HSE06+D3(BJ)//r2SCAN+rVV10 predicts that Nb_6/GaN(10-10) (clean surface) (unreacted with the surface) (remark: the same calculation in r2SCAN+rVV10 missed its lab check; a larger cell may hold a lower, longer shape; rests on an intact structure that is metastable against reacting with the surface; the program warned about an electronic state; the flat form isn't level) has an E(heaped or upright) − E(flat-lying) of 0.52 eV.